Calculated properties

MgCr5S8 (space group I-4m2, tetragonal), point defect V_Cr (q = 0) (6-fold site), 28-atom cell
functional: GGA-PBEsol
average outward displacement of the defect's nearest neighbors: 0.126 Å
largest displacement of a host atom: 0.224 Å

PtCuPS2 (space group Cmc2_1, orthorhombic), point defect P_S (q = 0) (next to 2 Cu and 2 Pt), 30-atom cell
functional: r²SCAN
average outward displacement of the defect's nearest neighbors: -0.043 Å
largest displacement of a host atom: 0.099 Å

Ir2CuZn5 (space group I4/mmm, tetragonal), point defect Ir_Cu (q = 0), 32-atom cell
functional: r²SCAN
average outward displacement of the defect's nearest neighbors: 0.017 Å
largest displacement of a host atom: 0.114 Å

Li2In2SiS6 (space group Cc), neutral Li-on-Si antisite, 44-atom cell
functional: HSE
average outward displacement of the defect's nearest neighbors: 0.160 Å
largest displacement of a host atom: 1.419 Å

La2Pt3AgSi4 (space group P-4m2, tetragonal), point defect V_Si (q = 0) (site 1 of 3), 40-atom cell
functional: r²SCAN
average outward displacement of the defect's nearest neighbors: 0.069 Å
largest displacement of a host atom: 0.092 Å

AuNi5Te8 (space group I-4m2, tetragonal), point defect V_Te (q = 0) (next to 1 Au and 3 Ni), 28-atom cell
functional: r²SCAN
average outward displacement of the defect's nearest neighbors: 0.189 Å
largest displacement of a host atom: 0.279 Å

Se (space group P2_12_12_1, orthorhombic), point defect V_Se (q = 0) (site 4 of 4), 32-atom cell
functional: r²SCAN+D3(BJ)
average outward displacement of the defect's nearest neighbors: -0.357 Å
largest displacement of a host atom: 1.014 Å

ZrNi2Zn3 (space group P6/mmm, hexagonal), point defect V_Zr (q = 0), 36-atom cell
functional: r²SCAN
average outward displacement of the defect's nearest neighbors: 0.015 Å
largest displacement of a host atom: 0.080 Å

Ag2Cu7Al3 (space group Imm2), neutral Cu vacancy (site 2 of 4), 36-atom cell
functional: r²SCAN
average outward displacement of the defect's nearest neighbors: -0.089 Å
largest displacement of a host atom: 0.904 Å

Mg2Cd4SSe5 (space group Pm, monoclinic), point defect V_Se (q = 0) (site 5 of 5), 48-atom cell
functional: HSE
average outward displacement of the defect's nearest neighbors: -0.224 Å
largest displacement of a host atom: 0.941 Å

NiAl4 (space group I4/mmm), neutral Ni vacancy, 45-atom cell
functional: r²SCAN
average outward displacement of the defect's nearest neighbors: -0.027 Å
largest displacement of a host atom: 0.075 Å

SnGeSi2Se8 (space group C2, monoclinic), point defect V_Se (q = 0) (site 3 of 4), 48-atom cell
functional: HSE
average outward displacement of the defect's nearest neighbors: -0.350 Å
largest displacement of a host atom: 0.649 Å

Ta4Al3 (space group P6/mmm, hexagonal), point defect V_Ta (q = 0) (15-fold site), 28-atom cell
functional: r²SCAN
average outward displacement of the defect's nearest neighbors: 0.004 Å
largest displacement of a host atom: 0.072 Å

Co3CuAl2 (space group P4mm, tetragonal), point defect V_Cu (q = 0), 24-atom cell
functional: GGA-PBEsol
average outward displacement of the defect's nearest neighbors: -0.054 Å
largest displacement of a host atom: 0.139 Å

Cd7ZnSe8 (space group Cm, monoclinic), point defect V_Se (q = 0) (site 8 of 8), 32-atom cell
functional: HSE
average outward displacement of the defect's nearest neighbors: -0.266 Å
largest displacement of a host atom: 0.724 Å

Pb3Sn2S3Te2 (space group Cm, monoclinic), point defect V_S (q = 0) (site 2 of 3), 30-atom cell
functional: r²SCAN
average outward displacement of the defect's nearest neighbors: -0.111 Å
largest displacement of a host atom: 0.592 Å

Ba3FeO4 (space group R-3c, rhombohedral), point defect V_O (q = 0) (next to 1 Fe), 32-atom cell
functional: HSE
average outward displacement of the defect's nearest neighbors: 0.304 Å
largest displacement of a host atom: 0.304 Å

CaPdPtGe2 (space group I-4m2), neutral Pt vacancy, 25-atom cell
functional: GGA-PBEsol
average outward displacement of the defect's nearest neighbors: -0.218 Å
largest displacement of a host atom: 0.221 Å

Zr2Nb2C3 (space group R-3m), neutral C vacancy (next to 6 Nb), 28-atom cell
functional: r²SCAN
average outward displacement of the defect's nearest neighbors: 0.068 Å
largest displacement of a host atom: 0.075 Å

CdHg2SeTe2 (space group Imm2), neutral Te vacancy (next to 2 Cd and 2 Hg), 30-atom cell
functional: r²SCAN
average outward displacement of the defect's nearest neighbors: -0.225 Å
largest displacement of a host atom: 0.980 Å

La2Rh4ZnGa3 (space group P-4m2, tetragonal), point defect V_Ga (q = 0) (4-fold site), 30-atom cell
functional: r²SCAN
remark: doubtful: the cell's symmetry or starting geometry may have kept it from a lower structure
average outward displacement of the defect's nearest neighbors: -0.585 Å
largest displacement of a host atom: 0.606 Å

Pt5Cu (space group Cmmm, orthorhombic), point defect V_Pt (q = 0) (site 1 of 3), 36-atom cell
functional: r²SCAN
average outward displacement of the defect's nearest neighbors: -0.059 Å
largest displacement of a host atom: 0.067 Å

BaCu2O4 (space group I41/a), neutral O vacancy, 28-atom cell
functional: r²SCAN
average outward displacement of the defect's nearest neighbors: 0.152 Å
largest displacement of a host atom: 0.904 Å

In2Al4P5Sb (space group Cm, monoclinic), point defect V_Al (q = 0) (site 2 of 4), 36-atom cell
functional: r²SCAN
average outward displacement of the defect's nearest neighbors: 0.007 Å
largest displacement of a host atom: 0.526 Å

Sn2Si6C7Ge (space group Cm, monoclinic), point defect V_Sn (q = 0) (site 2 of 2), 32-atom cell
functional: r²SCAN
average outward displacement of the defect's nearest neighbors: 0.099 Å
largest displacement of a host atom: 0.222 Å

Hf3ZrC2Te2 (space group P3m1, trigonal), point defect V_Zr (q = 0), 32-atom cell
functional: r²SCAN
average outward displacement of the defect's nearest neighbors: 0.114 Å
largest displacement of a host atom: 0.115 Å

Pb3SnSSe3 (space group R3m, rhombohedral), point defect Se_Pb (q = 0) (site 2 of 3), 32-atom cell
functional: r²SCAN
average outward displacement of the defect's nearest neighbors: 0.055 Å
largest displacement of a host atom: 0.137 Å

HfZr2Ti2N5 (space group I4mm), neutral Ti-on-Zr antisite (site 2 of 2), 50-atom cell
functional: r²SCAN
average outward displacement of the defect's nearest neighbors: -0.058 Å
largest displacement of a host atom: 0.069 Å

MgZrGa6 (space group P4/mmm, tetragonal), point defect V_Mg (q = 0), 32-atom cell
functional: r²SCAN
average outward displacement of the defect's nearest neighbors: -0.100 Å
largest displacement of a host atom: 0.133 Å

Ti3Cu2Al (space group P4/mmm, tetragonal), point defect V_Al (q = 0), 24-atom cell
functional: r²SCAN
average outward displacement of the defect's nearest neighbors: -0.007 Å
largest displacement of a host atom: 0.063 Å

Cu5AlP (space group P4/mmm, tetragonal), point defect V_Cu (q = 0) (12-fold site), 28-atom cell
functional: r²SCAN
average outward displacement of the defect's nearest neighbors: -0.006 Å
largest displacement of a host atom: 0.106 Å

Y3VPd12 (space group P4/mmm, tetragonal), point defect Vac_Pd (q = 0) (site 5 of 5), 32-atom cell
functional: r²SCAN
average outward displacement of the defect's nearest neighbors: -0.081 Å
largest displacement of a host atom: 0.297 Å